La2Pd2SnAs in P-6m2, on the lattice of La2Pd2GeAs by r2SCAN meta-GGA -> electronic density of states near the Fermi level (within about 0.2 eV) 0.455 states/eV per atom, orientationally averaged unscreened plasma frequency 3.072 eV, bare in-plane plasma frequency ω_p,ab 3.647 eV, Drude plasma frequency for light polarized along c 1.307 eV, product of resistivity and electron mean free path, averaged over directions 26.80 10⁻¹⁶ Ω m², ab-plane ρ × λ 22.51 10⁻¹⁶ Ω m²